Calculated properties

When neutral Ge on the Si site in Ni₄GeSi (Pmn2₁) (24-atom simulation cell, with respect to the elemental phases) is calculated with PET-OMat-S (machine-learned potential), the energy of formation is 0.71 eV.
When neutral C on the Si site (site 2 of 2) in TiSiC₂ (P3m1) (32-atom simulation cell, with respect to the elemental phases) is calculated with r2SCAN, the energy of formation is 4.90 eV.
When a neutral Pt vacancy in HfPtSe₄ (P-3m1) (24-atom simulation cell, with respect to the elemental phases) is calculated with optB88-vdW (remark: doubtful: it includes the strain energy of another functional's geometry), the energy of formation is 3.24 eV.
When a neutral S vacancy in BaPbSO₆ (F-43m) (36-atom simulation cell, with respect to the elemental phases) is calculated with PBE (remark: doubtful), the energy of formation is 5.60 eV.